Simulation summary

## adsorbate-free Au(111) surface, ordered monolayer of the alkyne C12H5F17 (R-C≡CH → RCC* + ½ H2, R = 1H,1H,2H,2H-perfluorodecyl)
rev-vdW-DF2 results
remark: not checked against measurements; without the herringbone reconstruction; a small difference, which magnifies errors
ΔE_rxn per additional molecule for a coverage change from 2.29 to 2.75 nm⁻² (exothermic if negative): -0.6 eV
ΔE_rxn per additional molecule for a coverage change from 2.75 to 3.43 nm⁻² (exothermic if negative): -0.7 eV

## Ir thermal ALD (Ir(EtCp)(CHD)/purge/H2O/purge) on Ir(100), doses: 10 Pa for 2 s then 100 Pa for 10 s, with 5 s purges, chd: 1,3-cyclohexadiene
a mean-field microkinetic model on rev-vdW-DF2 (worse than guessing on published processes) results
remark: this model missed its lab check; the model has no sink for the precursor's carbon, so any that stays limits growth; no growth of Ir, with solid C favoured; that may be false, as this functional puts deposition too far uphill
net Ir growth per cycle at 100 °C: 0.00 atoms/nm²
net Ir growth per cycle at 200 °C: 0.00 atoms/nm²

## polar orthorhombic (Pca21) ZrO2 with Eu on 6.25% of the cation sites and compensating vacancies on 1.56% of the O sites, stress-free, one Zr30Eu2O63 SQS, monodomain, 1 = long axis, 3 = polarization direction with fluorite as the nonpolar reference
HSE06 hybrid DFT results
remark: not checked against measurements
elastic constant C44: 76 GPa
elastic constant C55: 70 GPa
elastic constant C66: 106 GPa

## bare Co(0001) slab, surface Co atom (bonded to 9 Co, and to Cl of the adsorbate; 0.1 Å above the adsorbate-free surface's top heavy atom; one of 6 alike) beside intact adsorbed TiCl4, adsorbate coverage of 1.19 per nm²
RPBE ΔSCF on r²SCAN+rVV10 geometries results
remark: its lab check passed, but had no case like this; about the mean of a spin-split line
Co 2p3/2 binding energy shift relative to the substrate peak: -0.24 eV